Calculated properties

## SnSi₅C₃Ge₃ [P3m1]
r²SCAN results
remark: doubtful: it includes the strain energy of another functional's geometry
formation energy from the elements: 0.34 eV/atom

## MnCoMg₂O₅ [Ima2]
PBE+U results
formation energy from the elements: -2.20 eV/atom